Computed values

tetragonal Ca2PtPd3Si4 [No. 115], neutral Pt-on-Si antisite defect (site 1 of 3), 40-atom cell, from the pure elements by WC (remark: doubtful: it includes the strain energy of another functional's geometry) -> formation energy 0.23 eV
tetragonal HfZr4C4N (1 1 0) [No. 139], 7.0 Å film by HSEsol (remark: doubtful) -> work function φ 3.49 eV
tetragonal Ca2Pd3NiAs4 [No. 115], neutral native Ni interstitial, 30-atom cell, from the pure elements by DFT (r2SCAN) -> formation energy 0.97 eV
BiF2Cl [Cmcm], (001) surface, 7.2 Å film by hybrid DFT (HSE06) -> ionization potential 8.88 eV
orthorhombic Cs2As3 [No. 69], As-site Pb (site 2 of 2), 1 in 18 by SevenNet-l3i5 (machine-learned potential) -> substitution energy E_sub 0.71 eV
hexagonal ScAu5 [No. 189], Au-site Cu (next to 10 Au and 2 Sc), 1 in 30 by DFT-PBEsol -> N(E) within ~0.4 eV of EF 0.490 states/eV per atom
rock-salt MgSe [Fm-3m], Sb substituting for Mg, 1 in 27 by DFT (LDA) (remark: doubtful) -> net spin magnetic moment per cell 0.214 μB, largest local magnetic moment (spin contribution) 0.052 μB
tetragonal Y2Pd2Ga [No. 127] by DFT (r2SCAN) -> average volume per atom 21.0 A^3/atom
monoclinic In4Se3S [No. 6] by HISS -> calculated min. direct gap 1.672 eV, hole effective mass mh* harmonically averaged over directions 0.337 m_e
monoclinic CsAsH [No. 12] by DFT-PBEsol -> lowest ω_opt(Γ) (< 0 if imaginary) 48.48 1/cm
hexagonal Ti6CuAl2 [No. 189] by BEEF-vdW -> formation energy -0.18 eV atom⁻¹
SiTe, Ga substituting for Si in a sheet, 1 in 18 by hybrid DFT (HSE06) (remark: doubtful: it includes the strain energy of another functional's geometry) -> substitution energy E_sub -0.43 eV
hexagonal YNi6Ge6 (10-11) [No. 191], 11.5 Å film by DFT (LDA) -> N(E) within ~0.2 eV of EF 0.669 states/eV per atom
Ta2Ir2Au [P4/mbm], neutral Au vacancy, 30-atom cell, from the pure elements by DFT-PBEsol -> formation energy 2.16 eV
monoclinic Pb3SSeTe (1 0 0) [No. 12], 6.5 Å film by MS-B86bl -> conduction band minimum below the vacuum level 4.14 eV
hexagonal Sr5InGa5 [No. 187] by hybrid DFT (HSE06) -> N(E) within ~0.4 eV of EF 0.470 states/eV per atom